crystal  space group  functional  computed energy band gap [eV]
MgZnSe2  P3m1  DD-RSH-CAM  3.3